Simulation summary

amorphous InGaZnO4 of low density (5.53 g/cm³), O atom (bonded to 2 In and 1 Ga; 3.15 Å from the defect) at interstitial H (charge -1; as H on metal; nearest metals In at 1.9 Å, In at 2.3 Å, Ga at 3.2 Å, In at 3.2 Å and In at 3.3 Å) | LAK on r2SCAN geometries (remark: such values missed their lab check; a learned potential made the glass; usually not the lowest form at this charge) | ¹⁷O quadrupolar coupling constant C_Q 4.42 MHz